First-principles data

LaAlO3 (Imma), Ce substituting for La, 25% Ce by HSE03 → net spin magnetization integrated over the cell 1 Bohr magnetons, largest atomic spin magnetic moment 0.977 Bohr magnetons